{"formula": "W3VS4Te4", "sg": "P3m1", "xc": "DFT-PBE", "remark": "doubtful: it includes the strain energy of another functional's geometry", "E_f [eV/atom]": -0.41}
{"formula": "Ta4AlC3 MAX phase", "xc": "DFT-PBEsol", "E_f [eV/atom]": -0.65}
{"formula": "La2TiInO6", "sg": "R-3", "xc": "DFT (LDA)", "remark": "doubtful: it includes the strain energy of another functional's geometry", "E_f [eV/atom]": -3.14}
{"formula": "RbSn2As3O12", "sg": "R-3", "xc": "MACE-MPA-0 (machine-learned potential)", "E_f [eV/atom]": -1.61}
{"formula": "ordered Cd0.75Hg0.25S0.75Se0.25", "sg": "P3m1", "xc": "DFT-PBE", "E_f [eV/atom]": -0.51}
{"formula": "Ge2Sb2SeTe4", "sg": "Cm", "xc": "AM05+SOC", "remark": "doubtful: it includes the strain energy of another functional's geometry", "E_f [eV/atom]": -0.08}
{"formula": "Pb4SSe3", "sg": "P-6m2", "xc": "SCAN", "E_f [eV/atom]": -0.45}
{"formula": "Li-aegirine (LiFeSi2O6)", "sg": "C2/c", "xc": "PBE+U", "E_f [eV/atom]": -2.77}
{"formula": "Ta2VSi6", "sg": "C222", "xc": "optB86b-vdW", "remark": "doubtful: it includes the strain energy of another functional's geometry", "E_f [eV/atom]": -0.45}
{"formula": "La2AlAs3", "sg": "P-6m2", "xc": "DFT-PBE", "E_f [eV/atom]": -0.87}
{"formula": "Ca4AsSbO", "sg": "I4mm", "xc": "MACE-MPA-0 (machine-learned potential)", "E_f [eV/atom]": -1.72}
{"formula": "Ba2HgIn2O6", "sg": "R-3m", "xc": "MACE-MPA-0 (machine-learned potential)", "E_f [eV/atom]": -1.55}
{"formula": "ordered Ba0.5Sr0.5PbO3", "sg": "P4/mmm", "xc": "DFT-PBEsol", "E_f [eV/atom]": -1.74}
{"formula": "ordered In0.5Ga0.5S", "sg": "P-6m2", "xc": "r2SCAN+rVV10", "remark": "doubtful: it includes the strain energy of another functional's geometry", "E_f [eV/atom]": -0.75}
{"formula": "CdInGaS4", "sg": "P222", "xc": "r2SCAN+rVV10", "remark": "doubtful: it includes the strain energy of another functional's geometry", "E_f [eV/atom]": -0.84}
{"formula": "NaSr2Ta3O10", "sg": "P4/mmm", "xc": "BLYP", "remark": "doubtful: it includes the strain energy of another functional's geometry", "E_f [eV/atom]": -3.12}
{"formula": "Ge3Si3P8", "sg": "P-6", "xc": "DFT (LDA)", "remark": "doubtful: it includes the strain energy of another functional's geometry", "E_f [eV/atom]": 0.18}
{"formula": "RhCo", "sg": "Fd-3m", "xc": "DFT (LDA)", "E_f [eV/atom]": 0.11}
{"formula": "Ti6AlSiC4", "sg": "P-6m2", "xc": "DFT (LDA)", "remark": "doubtful: it includes the strain energy of another functional's geometry", "E_f [eV/atom]": -0.88}
{"formula": "Ca2LiGe", "sg": "F-43m", "xc": "DFT-PBEsol", "E_f [eV/atom]": -0.19}
{"formula": "ordered Mg0.25Cd0.25Zn0.5S", "sg": "P3m1", "case": "ordered, space group P3m1, 10% unlike pairs", "xc": "DFT-PBEsol", "E_f [eV/atom]": -0.89}
{"formula": "ordered Al0.5Ga0.5P0.25As0.75", "sg": "Cm", "xc": "DFT-PBE", "remark": "doubtful: it includes the strain energy of another functional's geometry", "E_f [eV/atom]": -0.44}
{"formula": "Ir3CdN", "sg": "Pm-3m", "xc": "PET-OMat-S (machine-learned potential)", "E_f [eV/atom]": 0.53}
{"formula": "ordered In0.8Al0.2P0.6Sb0.4", "sg": "Cm", "xc": "DFT-PBEsol", "E_f [eV/atom]": -0.16}